Computed values

We ran HSE06 on r2SCAN+rVV10 geometries on a free-standing (011) film of 6 cation layers cut from polar orthorhombic (Pca21) ZrO2 (polar axis c, with 1 × (OH⁻ added on the positive face and H⁺ added on the negative face) per 38 Å² cell) (remark: not checked against measurements; sensitive to the arrangement of H) and found that its vacuum level step across the film (positive-polarization side minus negative-polarization side) is 1.18 eV. We ran r2SCAN on 3C-SiC:Ga (F-43m, 0.926% of C sites, [Ga] = 4.5×10²⁰ cm⁻³) (periodic dopants in the neutral charge state, lattice vectors of the r2SCAN-relaxed undoped host, spin-orbit effects omitted) (remark: not checked against measurements) and found that its theoretical mean energy of the majority-spin Ga p level in the gap (above the valence band edge) is 0.80 eV, its theoretical bottom of the majority-spin Ga p level in the gap (above the valence band edge) is 0.75 eV, its theoretical top of the majority-spin Ga p level in the gap (above the valence band edge) is 0.85 eV, its fractional occupation of the in-gap Ga p level in the majority spin channel is 100 % and its share on Ga of the majority-spin Ga p level in the gap is 29 %. When Zn at the Σ11 (113)[11̄0] symmetric tilt grain boundary in fcc Rh (number of solute atoms per unit GB area = 1.19 nm⁻²) is calculated with PBEsol (remark: the same calculation in r2SCAN missed its lab check), the minimum segregation energy over all sites, relative to the most stable bulk Rh site (negative if bound) is -0.16 eV. We ran harmonic transition-state theory on r2SCAN+rVV10//rev-vdW-DF2 on the H-transfer step from adsorbed CH₃OH to the Ni(111) surface, CH₃OH* → CH₃O* + H* (remark: the same calculation in rev-vdW-DF2 missed its lab check on barriers) and found that its log10 k_fwd (s⁻¹) at 200 °C is 5.8, its log10 k_fwd (s⁻¹) at 300 °C is 7.1, its log10 k_fwd (s⁻¹) at 400 °C is 8.0, its base-10 logarithm of the per-site reverse rate constant in s⁻¹ at 300 °C and unit coverages is 0.1 and its log₁₀ of the surface reaction probability per collision from the gas phase at 300 °C is -2.7. When gaseous GaBr3(SMe2) (name: tribromo(dimethyl sulfide)gallium) is calculated with ωB97M-V without VV10//ωB97X-D3(BJ), the permanent dipole moment is 6.17 D. We ran r2SCAN+rVV10 on h-BN-like Al₀.₇₅Sc₀.₂₅N with 8.33% Gd substitution on the cation sublattice, layers constrained to be planar (0 GPa, Al₃₂Sc₁₂Gd₄N₄₈ quasirandom supercell, single configuration) and found that its mean Bader net atomic charge on aluminum is 2.50 e, its mean Bader net atomic charge on gadolinium is 1.85 e, its mean Bader net atomic charge on scandium is 1.88 e and its mean Bader net atomic charge on nitrogen is -2.29 e. When gaseous C4H9F3Ge (SMILES [CH3][Ge]([CH3])([CH3])[C](F)(F)F) (from the crystal with space group P21/m, 2 formula units per primitive cell, hypothetical packing copied from the Si analogue) is calculated with rev-vdW-DF2, the permanent dipole moment is 3.32 D, the harmonic frequency of the softest vibrational mode is 31 cm^-1 and the mean distance between bonded germanium and carbon atoms is 1.970 Å. We ran r2SCAN-D4//PBE0-D3(BJ) on the gas-phase reaction Ta(NtBu)(NEt2)3 + NH3 → Ta(NtBu)(NH2)(NEt2)2 + HNEt2 (remark: not checked against measurements; the barrier from the reactants' complex may be much higher) and found that its one-step enthalpic barrier at 298 K, measured from the isolated reactants is 25.6 kJ/mol.